Calculated properties

| formula | space group | case | theory | average DOS within approximately ±0.2 eV of the Fermi level [states/eV per atom] |
|---|---|---|---|---|
| BaSrPdAl | R3m | (11-20) surface, 8.8 Å film | v2-sregTM | 0.977 |
| Ag4Au3 | - | thin (001)-oriented layer, about 12 Å thick, with Hg for the outermost Ag | TM | 0.280 |
| Zn4PtHf5(101) slab | P4/mmm | 12.9 Å film | SOGGA | 0.747 |
| CuCa2O2Cl2(100) slab | I4/mmm | 3.8 Å film | HSEsol | 0.121 |